Formula  System  Theory  Result
second activated complex formed as water breaks the Si–Ge bond of SiH3-GeH3 (a cluster mimicking SiGe) with the help of H3PO4 in an aqueous medium  3 further explicit waters, etchant at 1 mol/L, direct path with no adduct; at this point: 2 H transfers  B3LYP-D4/C-PCM  Si-Ge distance (bond to the leaving group) 4.156 Å; magnitude of the imaginary frequency 865 cm-1
the second intermediate in the aqueous cleavage of the Si-Ge bond of Si(GeH3)2(OH)-GeH3 (a cluster model of SiGe) by HF with H3O⁺  3 further explicit waters, etchant at 1 mol/L, its parts already together, associative path; at this point: with the bond broken and a new group on the center  B3LYP-D4/C-PCM  Si-Ge distance (bond to the leaving group) 4.175 Å; Si-F distance (new bond) 1.663 Å; angle between the new bond and the bond to the leaving group 88 degrees
SiH(OH)2-GeH3 + H2O + NH3 in water, first intermediate of Si-Ge bond hydrolysis (cluster model of SiGe)  3 further explicit waters, etchant at 1 mol/L, associative path; at this point: adduct  B3LYP-D4/C-PCM  Si-Ge distance (bond to the leaving group) 2.415 Å
the third transition state in the aqueous cleavage of the Si-Ge bond of SiH3-GeH3 (a cluster model of SiGe) by HF2⁻ with NH4⁺  3 further explicit waters, etchant at 1 mol/L, its parts already together, associative path; at this point: H transfer  B3LYP-D4/C-PCM  Si-Ge distance (bond to the leaving group) 3.691 Å; magnitude of the imaginary frequency 1053 cm-1
first TS of aqueous HO2⁻-mediated Si-Ge bond oxidation in the SiGe model cluster Si(OH)3-Ge(SiH3)3  3 further explicit waters, etchant at 1 mol/L, multistep oxidation; at this point: Si-O forms  B3LYP-D4/C-PCM  Si-Ge distance (bond to the leaving group) 2.387 Å; magnitude of the imaginary frequency 57 cm-1; Si-O distance (forming bond) 2.485 Å; angle between the forming bond and the bond to the leaving group 75 degrees